CeTiSbO6 (space group P312, no. 149) / r²SCAN+U / spacing between the uppermost valence band and the next one of like spin: 2.71 eV / depth of the opposite-spin valence-band top below the VBM: 2.73 eV
LiNi2P3O10 (space group P21/m, no. 11) / r²SCAN+U / spacing between the uppermost valence band and the next one of like spin: 0.05 eV
Rb2AgBrCl3 (space group Amm2, no. 38) / r²SCAN+rVV10 / spacing between the uppermost valence band and the next one of like spin: 0.74 eV
K3AgCo2F9 (space group C2/m) / r²SCAN+U / spacing between the uppermost valence band and the next one of like spin: 0.00 eV
rubidium ozonide (RbO3) (space group P21, no. 4) / r2SCAN / spacing between the uppermost valence band and the next one of like spin: 0.88 eV
BaMn2O4 (space group P21/m, no. 11) / r²SCAN+U / spacing between the uppermost valence band and the next one of like spin: 0.28 eV
cobalt indate (CoIn2O4) (space group Fd-3m, no. 227) / r²SCAN+U / spacing between the uppermost valence band and the next one of like spin: 0.00 eV
Tl2MgNpSe4 (space group P2/m, no. 10) / r²SCAN+rVV10 / spacing between the uppermost valence band and the next one of like spin: 0.42 eV
Li4GaCr3O8 (space group P2/m, no. 10) / r²SCAN+U / spacing between the uppermost valence band and the next one of like spin: 0.11 eV
CaCoPoO5 (space group C2/c, no. 15) / r²SCAN+U / spacing between the uppermost valence band and the next one of like spin: 0.00 eV
CsBiCo2Cl8 (space group R-3) / r²SCAN+U+rVV10 / spacing between the uppermost valence band and the next one of like spin: 0.00 eV
Fe4O5F3 (space group Pc, no. 7) / r²SCAN+U / spacing between the uppermost valence band and the next one of like spin: 0.00 eV